Task: estimate the r²SCAN+U result for LaMnGeO5 [P-1, triclinic].
Answer: net moment 0.0 μB/atom

Q: What does r²SCAN+U+rVV10 give for CeVBr6 [C2/m, monoclinic]?
A: The net moment is 0.4 μB/atom.